F⁻-mediated splitting of ScF2(H2O)-OSc(OH)2(H2O) (Sc2O3 model cluster) at its Sc–O bond under aqueous conditions (3 addl. explicit H2O, 1 M etchant, alt. path (not lowest found), ligand association at the metal first) was studied in PBE0-D3(BJ)/SMD//B3LYP-D4 (remark: this method missed its lab check; the metal has fewer neighbors than in many solids, so may react far more easily than its film; the metal may hold too few waters; ωB97M-V's barriers on metals are below measured ones; forms with a further bridge, which can be much lower, were left out), where its Gibbs energy barrier at 25 °C (largest rise from the reactants or any minimum reached first) equals 48.3 kJ/mol.
Si–N bond cleavage by aqueous H2PO4⁻ in the silicon nitride cluster model Si(NHSiH3)3-NH2 (microsolvated by 3 extra waters, 1 mol/L etchant, associative route) was studied in LC-ωPBE-D3(BJ)/SMD//B3LYP-D4 (remark: this method missed its lab check; ωB97M-V's Si-N barriers are far below those from measured etch rates), where its Gibbs energy barrier at 25 °C (largest rise from the reactants or any minimum reached first) equals 34.7 kJ/mol and its log10 of the Eyring rate per bond in s⁻¹ (25 °C, 1 mol/L of etchant) equals 6.7.
Within LC-ωPBE-D3(BJ)/SMD//B3LYP-D4, the aqueous cleavage of the B-O bond of B(OH)F-OSi(OH)3 (a cluster model of borosilicate glass) by acid hydrolysis with H3O⁺ (3 further explicit waters, etchant at 1 mol/L, associative path) (remark: this method missed its lab check; probably too high, as the hydronium must stay beside the bond) is found to have a Gibbs energy barrier at 25 °C (largest rise from the reactants or any minimum reached first) of 61.0 kJ/mol and a log10 of the Eyring rate per bond in s⁻¹ (25 °C, 1 mol/L of etchant) of 2.1.
the B-O bond-breaking reaction of water with the borosilicate glass model BF2-OSi(OH)3 in aqueous solution (pure water, 3 explicit water molecules added, via the associative pathway) was studied in ωB97M-V/SMD//B3LYP-D4 (remark: this method missed its lab check), where its Gibbs energy barrier at 25 °C (largest rise from the reactants or any minimum reached first) equals 43.4 kJ/mol and its log10 of the Eyring rate per bond in s⁻¹ (25 °C, in pure water) equals 5.2.
the aqueous cleavage of the Si-O bond of SiF3-OSi(OH)F2 (a cluster model of SiO2) by acid hydrolysis with H3O⁺ (3 further explicit waters, etchant at 1 mol/L, an alternative to the lowest path found, associative path) was studied in r²SCAN-D4/SMD//B3LYP-D4 (remark: this method missed its lab check; probably too high, as the hydronium must stay beside the bond), where its Gibbs energy barrier at 25 °C (largest rise from the reactants or any minimum reached first) equals 64.4 kJ/mol.
the aqueous cleavage of the Si-O bond of Si(OSiH3)3-OH (a cluster model of SiO2) by HCl (3 further explicit waters, etchant at 1 mol/L, its parts already together, direct path with no adduct) was studied in r²SCAN-D4/SMD//B3LYP-D4 (remark: this method missed its lab check), where its Gibbs energy barrier at 25 °C (largest rise from the reactants or any minimum reached first) equals 88.9 kJ/mol and its log10 of the Eyring rate per bond in s⁻¹ (25 °C, 1 mol/L of preassociated etchant) equals -2.8.
the aqueous cleavage of the B-O bond of [BF(OH)2-OH]⁻ by HF (3 further explicit waters, etchant at 1 mol/L, an alternative to the lowest path found, direct path with no adduct) was studied in PBE0-D3(BJ)/SMD//B3LYP-D4 (remark: this method missed its lab check), where its Gibbs energy barrier at 25 °C (largest rise from the reactants or any minimum reached first) equals 65.6 kJ/mol.
Within LC-ωPBE-D3(BJ)/SMD//B3LYP-D4, the aqueous cleavage of the Ti-N bond of Ti(OOH)(OH)2-NHTi(OH)3 (a cluster model of titanium nitride in peroxide) by H3PO4 (with 3 extra explicit water molecules and 1 M etchant, route where the new group first attaches to the metal) (remark: this method missed its lab check; the metal has fewer neighbors than in many solids, so may react far more easily than its film; the metal may hold too few waters; ωB97M-V's barriers on metals are below measured ones; forms with a further bridge, which can be much lower, were left out) is found to have a Gibbs energy barrier at 25 °C (largest rise from the reactants or any minimum reached first) of 37.0 kJ/mol and a log10 of the Eyring rate per bond in s⁻¹ (25 °C, 1 mol/L of etchant) of 6.3.
Within ωB97M-V/SMD//B3LYP-D4, aqueous-phase scission of the tin–oxygen bond in Sn(OH)3-OSn(OH)3 (a molecular model for SnO2) by the OH⁻ ion (1 M etchant, +2 explicit H2O, hydrolytic cleavage) (remark: this method missed its lab check; the metal has fewer neighbors than in many solids, so may react far more easily than its film; the metal may hold too few waters; ωB97M-V's barriers on metals are below measured ones; forms with a further bridge, which can be much lower, were left out) is found to have a Gibbs energy barrier at 25 °C (largest rise from the reactants or any minimum reached first) of 48.1 kJ/mol and a log10 of the Eyring rate per bond in s⁻¹ (25 °C, 1 mol/L of etchant) of 4.4.
the aqueous cleavage of the Si-N bond of Si(NH2)3-NH2 (a cluster model of silicon nitride) by F⁻ with NH4⁺ (3 further explicit waters, etchant at 1 mol/L, its parts already together, associative path) was studied in PBE0-D3(BJ)/SMD//B3LYP-D4 (remark: this method missed its lab check; ωB97M-V's Si-N barriers are far below those from measured etch rates), where its Gibbs energy barrier at 25 °C (largest rise from the reactants or any minimum reached first) equals 41.2 kJ/mol and its log10 of the Eyring rate per bond in s⁻¹ (25 °C, 1 mol/L of preassociated etchant) equals 5.6.
Within r²SCAN-D4/SMD//B3LYP-D4, the aqueous cleavage of the Si-N bond of Si(NH2)2-NH in the ring Si(NH2)2NH(SiH2NH) (a cluster model of silicon nitride) by OH⁻ (3 further explicit waters, etchant at 1 mol/L, associative path) (remark: this method missed its lab check; ωB97M-V's Si-N barriers are far below those from measured etch rates) is found to have a Gibbs energy barrier at 25 °C (largest rise from the reactants or any minimum reached first) of 51.4 kJ/mol and a log10 of the Eyring rate per bond in s⁻¹ (25 °C, 1 mol/L of etchant) of 3.8.
Within DLPNO-CCSD(T)/CBS//B3LYP-D4 plus ωB97M-V/SMD solvation, F⁻-induced Si–Si bond scission in the silicon model cluster Si(SiH3)2(OH)–SiH3 in water (microsolvated by 3 extra waters, 1 mol/L etchant, associative route) (remark: this method missed its lab check) is found to have a Gibbs energy barrier at 25 °C (largest rise from the reactants or any minimum reached first) of 74.4 kJ/mol and a log10 of the Eyring rate per bond in s⁻¹ (25 °C, 1 mol/L of etchant) of -0.2.